Computed values

Bi substituting for Te (site 2 of 3) in Cd5ZnSe3Te3 [P3m1] (1 in 9) was studied in r2SCAN, where its unit-cell parameter a equals 4.423 Å, its length of lattice vector c equals 21.97 Å, its mean dopant-site bond length (CN = 4) equals 2.750 Å and its ΔV_atom/V_atom equals 0.426 %.

A neutral aluminum monovacancy (site 1 of 2) in GaAlSb2 [C222, no. 21] (24-site supercell, all Δμ = 0 relative to the elemental phases) was studied in PBEsol, where its ΔEf equals 2.16 eV.

Within r2SCAN, Cs2LuAgF6(110) surface [Fm-3m, no. 225] (film thickness 12.9 Å) is found to have an ionization potential (IP) of 5.98 eV.

MoSi2-type OsAl2 was studied in PET-MAD-S 1.6+D3(BJ) (machine-learned potential), where its V/N equals 13.7 A^3/atom.